Computed values

At the r2SCAN+SOC level, Al(HPO4)(H2PO4)·4H2O (P21) shows a spin-orbit-induced spin splitting in the valence band of 2 meV and a spin splitting of the conduction band of 0.00 meV.

According to r2SCAN+SOC, CuLiNa₂O₂ (P4₂/mnm, tetragonal) has a spin-orbit-induced spin splitting in the valence band of 0.00 meV, a valence-band spin-splitting strength α_v of 0.00 eV Å, a spin splitting of the conduction band of 0.00 meV and a conduction band spin splitting parameter α_c of 0.00 eV Å.

According to r2SCAN+SOC, C₁₄H₁₀BrNO₂ (Cc, monoclinic) has a spin-orbit-induced spin splitting in the valence band of 0.00 meV and a spin splitting of the conduction band of 0.00 meV.

According to r2SCAN+SOC, ordered Ga₀.₅Al₀.₅Se (I4/mcm, tetragonal) has a spin-orbit-induced spin splitting in the valence band of 0.00 meV, a valence-band spin-splitting strength α_v of 0.00 eV Å, a spin splitting of the conduction band of 0.00 meV and a conduction band spin splitting parameter α_c of 0.00 eV Å.

According to r2SCAN+SOC, BaGe₂P₂ (P4₂mc, tetragonal) has a spin-orbit-induced spin splitting in the valence band of 0.00 meV and a spin splitting of the conduction band of 6 meV.

According to r2SCAN+SOC, KFr₃Se₂ (P-4m2, tetragonal) has a spin-orbit-induced spin splitting in the valence band of 5 meV, a valence-band spin-splitting strength α_v of 0.10 eV Å and a spin splitting of the conduction band of 0.00 meV.

According to r2SCAN+SOC, CdCaRb₂P₂ (Ibam, orthorhombic) has a spin-orbit-induced spin splitting in the valence band of 0.00 meV, a valence-band spin-splitting strength α_v of 0.00 eV Å, a spin splitting of the conduction band of 0.00 meV and a conduction band spin splitting parameter α_c of 0.00 eV Å.

According to r2SCAN+SOC, CuC₃H₆S₃I (P-1, triclinic) has a spin-orbit-induced spin splitting in the valence band of 0.00 meV, a valence-band spin-splitting strength α_v of 0.00 eV Å, a spin splitting of the conduction band of 0.00 meV and a conduction band spin splitting parameter α_c of 0.00 eV Å.

According to r2SCAN+SOC, C₂₆H₁₈N₄ (P-1, triclinic) has a spin-orbit-induced spin splitting in the valence band of 0.00 meV, a valence-band spin-splitting strength α_v of 0.00 eV Å, a spin splitting of the conduction band of 0.00 meV and a conduction band spin splitting parameter α_c of 0.00 eV Å.

At the r2SCAN+SOC level, ScNbO₄ (scandium orthoniobate) (C2/m, monoclinic) shows a spin-orbit-induced spin splitting in the valence band of 0.00 meV, a valence-band spin-splitting strength α_v of 0.00 eV Å, a spin splitting of the conduction band of 0.00 meV and a conduction band spin splitting parameter α_c of 0.00 eV Å.

At the r2SCAN+SOC level, Ac₃SbN₂ (Cmcm, orthorhombic) shows a spin-orbit-induced spin splitting in the valence band of 0.00 meV, a valence-band spin-splitting strength α_v of 0.00 eV Å, a spin splitting of the conduction band of 0.00 meV and a conduction band spin splitting parameter α_c of 0.00 eV Å.

According to r2SCAN+SOC, ZrInCuSe₃ (P2₁/m, monoclinic) has a spin-orbit-induced spin splitting in the valence band of 0.00 meV, a valence-band spin-splitting strength α_v of 0.00 eV Å, a spin splitting of the conduction band of 0.00 meV and a conduction band spin splitting parameter α_c of 0.00 eV Å.

According to r2SCAN+SOC, Nb₂AgF₁₁ (Ibam, orthorhombic) has a spin-orbit-induced spin splitting in the valence band of 0.00 meV, a valence-band spin-splitting strength α_v of 0.00 eV Å, a spin splitting of the conduction band of 0.00 meV and a conduction band spin splitting parameter α_c of 0.00 eV Å.

At the r2SCAN+SOC level, C₃₆H₂₆Cl₂N₂O₈ (P-1, triclinic) shows a spin-orbit-induced spin splitting in the valence band of 0.00 meV, a valence-band spin-splitting strength α_v of 0.00 eV Å, a spin splitting of the conduction band of 0.00 meV and a conduction band spin splitting parameter α_c of 0.00 eV Å.

According to r2SCAN+SOC, ICl (P21/c) has a spin-orbit-induced spin splitting in the valence band of 0.00 meV, a valence-band spin-splitting strength α_v of 0.00 eV Å, a spin splitting of the conduction band of 0.00 meV and a conduction band spin splitting parameter α_c of 0.00 eV Å.

At the r2SCAN+SOC level, Rh₂Na₂GeS₆ (C2/m, monoclinic) shows a spin-orbit-induced spin splitting in the valence band of 0.00 meV, a valence-band spin-splitting strength α_v of 0.00 eV Å, a spin splitting of the conduction band of 0.00 meV and a conduction band spin splitting parameter α_c of 0.00 eV Å.

According to r2SCAN+SOC, Mg2GeS4 (Pnma) has a spin-orbit-induced spin splitting in the valence band of 0.00 meV, a valence-band spin-splitting strength α_v of 0.00 eV Å, a spin splitting of the conduction band of 0.00 meV and a conduction band spin splitting parameter α_c of 0.00 eV Å.

According to r2SCAN+SOC, BaTiTeO6 (P-31c) has a spin-orbit-induced spin splitting in the valence band of 0.00 meV, a valence-band spin-splitting strength α_v of 0.00 eV Å, a spin splitting of the conduction band of 0.00 meV and a conduction band spin splitting parameter α_c of 0.00 eV Å.

According to r2SCAN+SOC, PbBaK₂F₈ (P2/m, monoclinic) has a spin-orbit-induced spin splitting in the valence band of 0.00 meV, a valence-band spin-splitting strength α_v of 0.00 eV Å, a spin splitting of the conduction band of 0.00 meV and a conduction band spin splitting parameter α_c of 0.00 eV Å.

At the r2SCAN+SOC level, Tl3La2BiSe6 (C2/m) shows a spin-orbit-induced spin splitting in the valence band of 0.00 meV, a valence-band spin-splitting strength α_v of 0.00 eV Å, a spin splitting of the conduction band of 0.00 meV and a conduction band spin splitting parameter α_c of 0.00 eV Å.

According to r2SCAN+SOC, CaLuO₄B (Pnma, orthorhombic) has a spin-orbit-induced spin splitting in the valence band of 0.00 meV, a valence-band spin-splitting strength α_v of 0.00 eV Å, a spin splitting of the conduction band of 0.00 meV and a conduction band spin splitting parameter α_c of 0.00 eV Å.

According to r2SCAN+SOC, Y6MoO12 (R-3) has a spin-orbit-induced spin splitting in the valence band of 0.00 meV, a valence-band spin-splitting strength α_v of 0.00 eV Å, a spin splitting of the conduction band of 0.00 meV and a conduction band spin splitting parameter α_c of 0.00 eV Å.

At the r2SCAN+SOC level, CrLiRbO₄ (P6₃, hexagonal) shows a spin-orbit-induced spin splitting in the valence band of 11 meV and a spin splitting of the conduction band of 0.00 meV.

At the r2SCAN+SOC level, Sb3O(PO4)3 (P21/m) shows a spin-orbit-induced spin splitting in the valence band of 0.00 meV, a valence-band spin-splitting strength α_v of 0.00 eV Å, a spin splitting of the conduction band of 0.00 meV and a conduction band spin splitting parameter α_c of 0.00 eV Å.

At the r2SCAN+SOC level, ordered Cs₀.₅K₀.₅TlCl₂ (P2/m, monoclinic) shows a spin-orbit-induced spin splitting in the valence band of 0.00 meV, a valence-band spin-splitting strength α_v of 0.00 eV Å, a spin splitting of the conduction band of 0.00 meV and a conduction band spin splitting parameter α_c of 0.00 eV Å.

According to r2SCAN+SOC, BiNF₃ (C2/c, monoclinic) has a spin-orbit-induced spin splitting in the valence band of 0.00 meV, a valence-band spin-splitting strength α_v of 0.00 eV Å, a spin splitting of the conduction band of 0.00 meV and a conduction band spin splitting parameter α_c of 0.00 eV Å.

At the r2SCAN+SOC level, C₁₃H₁₅N₃S (Cc, monoclinic) shows a spin-orbit-induced spin splitting in the valence band of 1 meV and a spin splitting of the conduction band of 0.00 meV.

At the r2SCAN+SOC level, RbNaSn2Br6 (R3) shows a spin-orbit-induced spin splitting in the valence band of 0.00 meV, a valence-band spin-splitting strength α_v of 0.17 eV Å, a spin splitting of the conduction band of 210 meV and a conduction band spin splitting parameter α_c of 1.4 eV Å.

At the r2SCAN+SOC level, C₁₁H₂₀Cl₂GeN₂ (Cc, monoclinic) shows a spin-orbit-induced spin splitting in the valence band of 0.00 meV and a spin splitting of the conduction band of 0.00 meV.

According to r2SCAN+SOC, LiTlTc2O8 (C2/m) has a spin-orbit-induced spin splitting in the valence band of 0.00 meV, a valence-band spin-splitting strength α_v of 0.00 eV Å, a spin splitting of the conduction band of 0.00 meV and a conduction band spin splitting parameter α_c of 0.00 eV Å.

At the r2SCAN+SOC level, skutterudite iridium triantimonide shows a spin-orbit-induced spin splitting in the valence band of 0.00 meV, a valence-band spin-splitting strength α_v of 0.00 eV Å, a conduction-band split-off energy of 0.14 eV, a spin splitting of the conduction band of 0.00 meV and a conduction band spin splitting parameter α_c of 0.00 eV Å.

At the r2SCAN+SOC level, HfY₃Li₃Se₈ (R-3m, rhombohedral) shows a spin-orbit-induced spin splitting in the valence band of 0.00 meV, a valence-band spin-splitting strength α_v of 0.00 eV Å, a conduction-band split-off energy of 0.075 eV, a spin splitting of the conduction band of 0.00 meV and a conduction band spin splitting parameter α_c of 0.00 eV Å.